Calculated properties

orthorhombic perovskite potassium metaniobate by PBE -> shear modulus (Hill average) 44.73 GPa, Young's modulus (Hill average) 116.9 GPa, Poisson's ratio (Hill average) 0.307, longitudinal speed of sound in a polycrystal 6.006 km/s, transverse speed of sound in a polycrystal 3.170 km/s
cubic MnKH3 (space group Pm-3m, No. 221) by PET-OMat-S (machine-learned potential) -> shear modulus (Hill average) 32.10 GPa, Young's modulus (Hill average) 73.10 GPa, elastic constant C11 61.63 GPa, elastic constant C12 19.78 GPa, elastic constant C44 42.76 GPa, Poisson's ratio (Hill average) 0.139
hexagonal ordered Hg0.5Zn0.5S (space group P6_3mc, No. 186) by r2SCAN -> shear modulus (Hill average) 22.35 GPa, Young's modulus (Hill average) 60.23 GPa, elastic constant C11 90.68 GPa, elastic constant C12 50.31 GPa, elastic constant C13 47.85 GPa
hexagonal ordered AlSe0.5S0.5 (space group P-6m2, No. 187) by PET-OMat-S+D3(BJ) (machine-learned potential) -> shear modulus (Hill average) 18.99 GPa, Young's modulus (Hill average) 47.58 GPa, elastic constant C11 97.97 GPa, elastic constant C12 29.48 GPa, elastic constant C13 11.11 GPa, elastic constant C33 34.20 GPa
LuScFe4O8 (space group C2/m) by PET-OMat-S (machine-learned potential) (remark: not the ground state) -> shear modulus (Hill average) 51.89 GPa, Young's modulus (Hill average) 138.8 GPa
monoclinic Mo2NbTi (space group C2/m, No. 12) by PET-OMat-S (machine-learned potential) -> shear modulus (Hill average) 42.26 GPa, Young's modulus (Hill average) 117.9 GPa, Poisson's ratio (Hill average) 0.395, longitudinal speed of sound in a polycrystal 5.391 km/s, transverse speed of sound in a polycrystal 2.244 km/s, elastic Debye temperature 297.2 K
InAl2As2Sb (space group Cm) by MACE-MPA-0+D3(BJ) (machine-learned potential) -> shear modulus (Hill average) 26.80 GPa, Young's modulus (Hill average) 70.82 GPa
ilmenite magnesium metastannate by LDA -> shear modulus (Hill average) 85.58 GPa, Young's modulus (Hill average) 217.3 GPa, elastic constant C11 307.4 GPa, elastic constant C12 124.1 GPa, elastic constant C13 82.92 GPa
monoclinic Ga6N5P (space group Cm, No. 8) by MACE-MPA-0 (machine-learned potential) -> shear modulus (Hill average) 67.39 GPa, Young's modulus (Hill average) 167.9 GPa
Al2PN (space group P-4m2) by PBE -> shear modulus (Hill average) 62.90 GPa, Young's modulus (Hill average) 160.3 GPa, elastic constant C11 201.3 GPa, elastic constant C12 65.53 GPa, elastic constant C13 93.79 GPa, elastic constant C33 158.2 GPa
TiMoC (space group P3m1) by PET-OMat-S (machine-learned potential) -> shear modulus (Hill average) 87.65 GPa, Young's modulus (Hill average) 230.8 GPa, elastic constant C11 396.4 GPa, elastic constant C12 121.5 GPa, elastic constant C13 121.9 GPa, elastic constant C33 368.2 GPa
Pt4GeSi (space group C2/m) by MACE-MPA-0 (machine-learned potential) (remark: doubtful) -> shear modulus (Hill average) 32.99 GPa, Young's modulus (Hill average) 93.38 GPa, Poisson's ratio (Hill average) 0.415, longitudinal speed of sound in a polycrystal 3.887 km/s, transverse speed of sound in a polycrystal 1.480 km/s, elastic Debye temperature 197.6 K
rhombohedral NiCo3GeSi3 (space group R3, No. 146) by GFN1-xTB (tight binding) -> shear modulus (Hill average) 60.20 GPa, Young's modulus (Hill average) 161.0 GPa, elastic constant C11 257.9 GPa, elastic constant C12 125.8 GPa, elastic constant C13 130.4 GPa, elastic constant C33 203.1 GPa
wurtzite AlN (space group P63mc), on the lattice of GaN by PBEsol -> shear modulus (Hill average) 115.2 GPa, Young's modulus (Hill average) 272.9 GPa, elastic constant C11 318.2 GPa, elastic constant C12 80.27 GPa, elastic constant C13 49.21 GPa; vs experiment: unstrained AlN (P63mc): shear modulus 137 GPa (ceramic, 298 K, hot-pressed), Young's modulus 340 GPa, C12 149 GPa; unstrained AlN (wurtzite, P63mc): C11 410 GPa (300 K), C13 100 GPa (300 K)
orthorhombic Ni4Co2FeMn (space group Pmm2, No. 25) by MEAM (force field) -> shear modulus (Hill average) 78.40 GPa, Young's modulus (Hill average) 207.2 GPa, Poisson's ratio (Hill average) 0.322, longitudinal speed of sound in a polycrystal 5.910 km/s, transverse speed of sound in a polycrystal 3.031 km/s, elastic Debye temperature 450.8 K
monoclinic ordered GeS0.375Se0.25Te0.375 (space group C2/m, No. 12) by SevenNet-l3i5 (machine-learned potential) -> shear modulus (Hill average) 25.22 GPa, Young's modulus (Hill average) 61.40 GPa, Poisson's ratio (Hill average) 0.217, longitudinal speed of sound in a polycrystal 3.607 km/s, transverse speed of sound in a polycrystal 2.168 km/s, elastic Debye temperature 249.1 K
KLaSn2O6 (space group P4/mmm) by PBEsol -> shear modulus (Hill average) 87.93 GPa, Young's modulus (Hill average) 222.3 GPa, Poisson's ratio (Hill average) 0.264, longitudinal speed of sound in a polycrystal 6.572 km/s, transverse speed of sound in a polycrystal 3.720 km/s
wurtzite aluminium arsenide by PBE -> shear modulus (Hill average) 38.59 GPa, Young's modulus (Hill average) 97.19 GPa, elastic constant C11 124.1 GPa, elastic constant C12 45.08 GPa, elastic constant C13 31.54 GPa; vs experiment: AlAs (F-43m): shear modulus 42.4 GPa, Young's modulus 116 GPa
trigonal Mg2GeO4 (magnesium orthogermanate) (space group P-3m1, No. 164) by rigid-ion Morse (force field) -> shear modulus (Hill average) 47.98 GPa, Young's modulus (Hill average) 125.4 GPa, elastic constant C11 146.3 GPa, elastic constant C12 79.89 GPa, elastic constant C13 62.09 GPa, elastic constant C33 308.1 GPa; vs experiment: Mg2GeO4 (spinel, Fd-3m): shear modulus 110 GPa (single crystal, 298 K)
monoclinic V2NaS4 (space group P2/m, No. 10) by MACE-MPA-0 (machine-learned potential) -> shear modulus (Hill average) 19.19 GPa, Young's modulus (Hill average) 48.75 GPa, Poisson's ratio (Hill average) 0.270, longitudinal speed of sound in a polycrystal 4.402 km/s, transverse speed of sound in a polycrystal 2.471 km/s, elastic Debye temperature 306.2 K
orthorhombic IrPdCoFe (space group Pmmm, No. 47) by SevenNet-0 (machine-learned potential) -> shear modulus (Hill average) 52.80 GPa, Young's modulus (Hill average) 142.3 GPa, Poisson's ratio (Hill average) 0.348, longitudinal speed of sound in a polycrystal 4.158 km/s, transverse speed of sound in a polycrystal 2.008 km/s, elastic Debye temperature 285.0 K
zinc blende Si0.5Ge0.5 (space group F-43m, No. 216) by r2SCAN -> shear modulus (Hill average) 63.12 GPa, Young's modulus (Hill average) 152.2 GPa, elastic constant C11 149.4 GPa, elastic constant C12 54.36 GPa, elastic constant C44 76.33 GPa
tetragonal Ni6PtFe (space group P4/mmm, No. 123) by PET-OMat-S (machine-learned potential) -> shear modulus (Hill average) 89.24 GPa, Young's modulus (Hill average) 232.0 GPa, elastic constant C11 264.8 GPa, elastic constant C12 157.9 GPa, elastic constant C13 155.5 GPa, elastic constant C33 270.2 GPa
rhombohedral ordered In0.5Ga0.5P0.5Sb0.5 (space group R3m, No. 160) by optB88-vdW -> shear modulus (Hill average) 28.59 GPa, Young's modulus (Hill average) 72.30 GPa, elastic constant C11 95.61 GPa, elastic constant C12 32.94 GPa, elastic constant C13 25.49 GPa, elastic constant C33 101.5 GPa